DFT results

zincite (ZnO), point defect Ge_Zn, defect charge +2, concentration 1e20 cm⁻³, carrier-phonon scattering not included by HSE06 (partly with r²SCAN force constants) + T-matrix and Boltzmann transport (remark: the same calculation in r2SCAN missed its lab check on dopants that give free carriers; the defect's scattering is probably a little low) → mean phonon-defect scattering rate (1.5 THz) 0.99 ns⁻¹, mean phonon-defect scattering rate (2 THz) 3.4 ns⁻¹, mean phonon-defect scattering rate (3 THz) 44 ns⁻¹, mean phonon-defect scattering rate (4 THz) 58 ns⁻¹
isolated W adatom on Cu(100) with 25% Mn in the top layer by RPBE (remark: the same calculation in r2SCAN+rVV10 missed its lab check on metal adatoms; the adatom is metastable, as it's lower once it enters or rearranges the surface; functionals disagree on its spin; the added element's arrangement is assumed) → adsorption energy from the free atom (negative if bound) -3.937 eV